When Ir on Ga's site in wurtzite GaN (P63mc) (net spin 2 μB at charge 0 and 3 μB at charge -1) is calculated with DD-r2SCAN (remark: such barriers missed their lab check, and real ones can be far lower), the classical activation energy for electron capture at charge 0, from the CC diagram is 0.03 eV, the nonradiative electron capture barrier in the Marcus approximation, charge state 0 before capture is 0.03 eV and the Marcus barrier height for hole trapping at the defect with charge -1 is 1.48 eV.